First-principles data

DFT (r2SCAN) gives FePdNi<sub>3</sub>(001) [P-1] (10.7 Å thick film) a WF of 4.3 eV.
DFT-PBEsol predicts that the (110) surface of NbRuCu [I4mm] (6.8 Å film) has a WF of 4.7 eV.
PBEsol+SOC gives a (0001) thin film of Au<sub>3</sub>Sb<sub>2</sub> (ca. 8 Å thick, outermost gold exchanged for nickel) a WF of 4.4 eV.
DFT (r2SCAN) predicts that YTiIr<sub>2</sub>Al(100) [I-4m2] (8.0 Å thick film) has a WF of 3.8 eV.
DFT-PBEsol predicts that FeNi<sub>5</sub>(101) [P4/mmm] (11.9 Å thick film) has a WF of 4.8 eV.
HISS+SOC predicts that the (100) surface of BaIrGe [P4/nmm] (6.3 Å film) has a WF of 2.4 eV.
MS-PBEl gives a (001) thin film of NbGe (ca. 10 Å thick, outermost niobium exchanged for tantalum) a WF of 4.1 eV.
hybrid DFT (HSE06) predicts that Zr<sub>4</sub>CuC<sub>2</sub>N(11-20) [R-3m] (4.9 Å thick film) has a WF of 3.0 eV.
DFT (r2SCAN) predicts that a (11-20) thin film of BaAuSn (film thickness ~12 Å) has a WF of 3.5 eV.
r2SCAN+D3(BJ) gives SrCaGe(10-10) [P-62m] (20.8 Å thick film) a WF of 2.2 eV.
DFT (LDA) predicts that the (0001) surface of NiSnSb [R-3m] (7.0 Å film) has a WF of 4.5 eV.
DFT (r2SCAN) gives Rb<sub>2</sub>RuI<sub>6</sub>(111) [Fm-3m] (12.7 Å thick film) a WF of 5.5 eV.
HSEsol gives a (010) thin film of Ir<sub>2</sub>Pt (ca. 12 Å thick, outermost iridium exchanged for cobalt) (remark: doubtful) a WF of 4.9 eV.
DFT-PBEsol gives Sr<sub>5</sub>Mg(10-10) [P-62m] (12.1 Å thick film) a WF of 2.6 eV.
DFT (r2SCAN) predicts that YAu<sub>2</sub>Al<sub>2</sub>(100) [I4/mmm] (6.1 Å thick film) has a WF of 4.0 eV.
DFT-PBEsol gives a (001) thin film of Hf<sub>4</sub>VC<sub>5</sub> (approximately 11 Å thick, {100} in cubic notation, with boron replacing the outermost carbon) a WF of 4.9 eV.
DFT-PBEsol predicts that Y<sub>2</sub>PdGa(110) [P4/mmm] (4.9 Å thick film) has a WF of 3.3 eV.
r2SCAN+SOC gives Hf<sub>4</sub>AlC<sub>2</sub>Se(11-20) [P-6m2] (5.0 Å thick film) a WF of 3.6 eV.
DFT (r2SCAN) predicts that Mg<sub>2</sub>Rh<sub>3</sub>Si(010) [Cmmm] (19.0 Å thick film) has a WF of 4.4 eV.
hybrid DFT (HSE06) gives Nb<sub>5</sub>Cr<sub>4</sub>Fe(110) [P4/mmm] (8.6 Å thick film) a WF of 4.4 eV.
WC gives Ti<sub>5</sub>AlPb<sub>2</sub>(101) [I4/mcm] (11.6 Å thick film) a WF of 3.6 eV.
r2SCAN+D3(BJ)-ATM+SOC gives Y<sub>6</sub>In<sub>2</sub>C(111) [Fm-3m] (22.4 Å thick film) a WF of 3.6 eV.
MS1 gives YAu<sub>2</sub>Ga<sub>2</sub>(100) [P4/nmm] (6.4 Å thick film) a WF of 4.3 eV.
DFT-PBEsol gives SrRu<sub>2</sub>O<sub>6</sub>(10-11) [P6<sub>3</sub>/mcm] (8.3 Å thick film) a WF of 4.7 eV.